Computed values

Compound  Space group  System  Functional  Mean in-plane tensile surface stress [N/m]
Y4Fe3B6  C2/m  (001) surface, ending in half a plane of Fe over 2 Y  r2SCAN  0.6
NdRu2P2  I4/mmm  (101) surface, ending in P over Ru  r2SCAN  2.4
ScNb4C4  I4/m  (101) surface, ending in Nb over C and Nb  r2SCAN  0.2
Al1 Ge6 Pr2(001) slab  No. 12  outermost layer 4 Ge, subsurface Al  r2SCAN  1.3
Au2 Ga1 La1 Sn1(100) slab  No. 129  outermost layer Au2 Ga1 La1 Sn1, subsurface Au2 Ga1 La1 Sn1  r2SCAN  2.4
Si(211) slab  No. 206  outermost layer half a plane of Si, subsurface Si  r2SCAN  1.5
Co1 Ir1(101) slab  No. 141  outermost layer Co, subsurface Ir  r2SCAN  0.2
Ca5In2N4  Cmce  (001) surface, ending in In over Ca  r2SCAN  1.6
Al5 Ba1 Ni2(100) slab  No. 71  outermost layer Al5 Ba1 Ni2, subsurface Al5 Ba1 Ni2  r2SCAN  1.4
Co1 Mn1(110) slab  No. 221  outermost layer Co1 Mn1, subsurface Co1 Mn1  r2SCAN  -1.5
Cd1 S1 Se4 Zn4(100) slab  No. 44  outermost layer Cd1 S1 Se4 Zn4, subsurface Cd1 S1 Se4 Zn4  r2SCAN  0.3
C3 Mo2 Y2(100) slab  No. 12  outermost layer half a plane of C, subsurface Y  r2SCAN  0.0
Ag1 Cr4 In1 Se8(110) slab  No. 216  outermost layer Cr, subsurface 2 Se  r2SCAN  -0.2
KNaEuNbO5  P4/nmm  (101) surface, ending in half a plane of Na over 2 O  r2SCAN  0.2
Ba3 In4 Sn4(100) slab  No. 71  outermost layer Ba3 In4 Sn4, subsurface Ba3 In4 Sn4  r2SCAN  -0.1
Pb1 U1(101) slab  No. 141  outermost layer U, subsurface Pb  r2SCAN  1.1
Cs1 Sb1 Se2(100) slab  No. 14  outermost layer Sb, subsurface Se  r2SCAN+rVV10  0.2
Br2 Cl2 Cu1 Rb2(001) slab  No. 64  outermost layer Cl, subsurface Rb$_2$CuBr$_2$  r2SCAN+rVV10  0.1
Ag3 Sn1(111) slab  No. 225  outermost layer half a plane of Sn, subsurface Ag  r2SCAN  2.0
Ba2 Bi3(011) slab  No. 71  outermost layer Bi, subsurface Ba  r2SCAN+rVV10  0.7
Li1 O6 Ru1 Sr3(01$\bar{1}$2) slab  No. 167  outermost layer half a plane of LiSr, subsurface O  r2SCAN  0.2
Ni  Fm-3m  (110) surface, ending in Ni over Ni  r2SCAN  1.7
rock-salt PbSe  Fm-3m  (100) surface, ending in PbSe over PbSe  r2SCAN+rVV10  0.1
LaNb2N3  Immm  (010) surface, ending in LaNb2N3 over LaNb2N3  r2SCAN  2.1